DFT results

Q: What does r2SCAN+rVV10 give for LaPSe [Pnma]?
A: The field gradient Vzz (P) is -12.0 ×10²¹ V/m² and the field gradient's asymmetry (P) is 0.64.

Q: What does r²SCAN give for Cs2GaH3P4O14 [P2_1/c, #14]?
A: The field gradient Vzz (Cs) is -4.97 ×10²¹ V/m², the field gradient's asymmetry (Cs) is 0.32, the quadrupole coupling size (Cs) is 0.412 MHz, the highest NQR line (Cs) is 0.087 MHz, the field gradient Vzz (Ga) is 1.32 ×10²¹ V/m² and the field gradient's asymmetry (Ga) is 0.46.

Task: estimate the r²SCAN result for ZrPtSn [P6_3mc, #186].
Answer: field gradient Vzz (Zr) 1.00 ×10²¹ V/m², field gradient's asymmetry (Zr) 0.00, quadrupole coupling size (Zr) 4.27 MHz, highest NQR line (Zr) 1.28 MHz, field gradient Vzz (Sn) 9.95 ×10²¹ V/m² and field gradient's asymmetry (Sn) 0.00

Task: estimate the r²SCAN result for FrBePO4 [Pnma, #62].
Answer: field gradient Vzz (P) 0.61 ×10²¹ V/m² and field gradient's asymmetry (P) 0.52